Computed values

Within ωB97M-V//r2SCAN+rVV10, the reaction O-H* + Ru(tmm)(CO)3 → O-Ru(CO)3(tmm·H)* (Ru(tmm)(CO)3 = tricarbonyl(trimethylenemethane)ruthenium) at a full inhibitor layer of 3-hexyne (bound by hexyne + H* → C6H11*; 2.5 per nm²) on a-HfO2 with a surface OH coverage of 6.7 per nm² (1.19 nm² supercell) (remark: not checked against measurements; one patch of a glass that a learned potential made) is found to have a transition-state energy (relative to the separated reactants) of 2.06 eV, an activation barrier (from the adsorbed state) of 2.70 eV, a shift of the transition-state energy by the inhibitor (inhibited less uninhibited surface, each at its best site) of 1.51 eV and a reaction energy (from the separated reactants to the adsorbed products) of 0.46 eV. gaseous Zn(Me-amd)2 (name: bis(N,N'-dimethylacetamidinato)zinc) was studied in ωB97M-V//ωB97X-D3(BJ) (remark: not checked against measurements), where its vertical ionization energy equals 7.16 eV and its adiabatic ionization energy equals 6.94 eV.